At the GGA-PBEsol level, Cu2LuSi2 (I4/mmm) shows a density of 8.027 g cm⁻³, a mean NN distance of 2.453 Å, a unit cell dimension a of 3.864 Å, a c of 9.926 Å and an average distance from the Lu site to its 16 nearest neighbors of 3.055 Å. When it is measured, a = 3.907, c = 9.995 Å (ThCr2Si2 type, powder, 300 K, X-ray diffraction).
According to GGA-PBEsol, Cu2Au (Fd-3m) has a density of 13.56 g cm⁻³, a mean NN distance of 2.551 Å, a unit cell dimension a of 6.822 Å and an average distance from the Au site to its 16 nearest neighbors of 2.860 Å.